Calculated properties

[r2SCAN+rVV10] hydroxylated monoclinic HfO2(-111), with 2.3 terminal OH, 2.3 bridging OH and 2.3 H2O per nm², surface Hf atom (bonded to 6 O, and to O of the adsorbate; 2.0 Å below the adsorbate-free surface's top heavy atom) beside intact adsorbed MeOH, coverage 0.76 per nm²: minimum bond distance r_min(Hf–O) = 2.03 Å, maximum Hf–O bond length = 2.26 Å, bond length between surface Hf and adsorbate O = 2.31 Å